Q: What does r2SCAN meta-GGA give for Sn interstitial in a-Ir45Ta55 (inserted into the largest voids, then relaxed, average over sites) (remark: this method missed its lab check; a learned potential made the glass; other atoms move most in some hops; single hops understate the barrier to diffusion)?
A: The lowest single-hop migration barrier is 1.61 eV.